Computed values

| Compound | Symmetry | Case | Theory | Remark | Ionisation energy by G0W0 [eV] | Electron affinity by G0W0 at the most stable face [eV] |
|---|---|---|---|---|---|---|
| AlV(P2O7)2 | No. 2 | (-111)-oriented surface | band alignment in G0W0 (on r²SCAN's bands) | about 0.3 eV less on a face of like energy | 11.63 | 8.26 |
| HgP2 | P63/mmc | (0001) surface | band alignment in G0W0 (on r²SCAN's bands) | from the mean of two faces 0.3 eV apart | 5.45 | 4.74 |
| Hg4(HF)(OH)4F4 | No. 4 | (001)-oriented surface | band alignment in G0W0 (on r²SCAN's bands) | - | 8.57 | 4.50 |
| SnP2O7 | No. 176 | (10-10)-oriented surface | band alignment in G0W0 (on r²SCAN's bands) | - | 10.78 | 2.75 |